DFT results

CsCl-type AlIr by MACE-MPA-0 (machine-learned potential) -> V/N 13.6 A^3/atom
cubic Mn$_{3}$Si (trimanganese silicide) [Pm$\bar{3}$n], at 6 gigapascals by DFT (LDA) -> net magnetization 0.29 μB per atom